{"formula": "bare rutile TiO2(110)", "case": "top Ti atom (originally bonded to 5 O) carrying 1 tfac (the surface has 1 H on its O atoms; tfac = trifluoroacetylacetonate), 1.15 nm² cell", "xc": "r²SCAN+rVV10", "remark": "sensitive to the slab's thickness", "Bader atomic charge of Ti [e]": 2.39, "summed ligand Bader charge [e]": -0.61, "outward displacement Δz of the titanium atom [Å]": 0.19, "bond length from the Ti atom to its nearest bonded surface atom [Å]": 1.93, "number of bonds still linking the Ti atom to the surface": 5}